Calculations on P hopping along Si²⁺-O-Si³⁺ at a Si(001)/SiO2 interface, model A (across 20: Si-O-Si 147°) with charge +1 with PET-MAD (a learned potential) yield a formation energy relative to the atom in crystalline Si and a host with the same charge of 3.15 eV and a migration barrier of 1.24 eV.